{"formula": "amorphous multicomponent oxide with In, Ga and Zn cations in a mole ratio of 2:1:3", "case": "O vacancy (charge +2)", "xc": "r2SCAN meta-GGA", "remark": "not checked against measurements; a learned potential made the glass; with the core hole its sign may differ; some sites include a lasting rearrangement of the glass", "scatter (1σ) of the initial-state O 1s binding-energy shift among 30 sites, each averaged over the O within 4 Å of the defect, relative to the same atoms without it [eV]": 0.13}